When intermetallic Li$_{2}$AuBi (space group Fm$\bar{3}$m, cubic) is calculated with r2SCAN+D3(BJ), the density of states within about 0.2 eV of the Fermi level is 0.278 states/eV per atom and the mean Fermi velocity is 11.22 10⁵ m/s.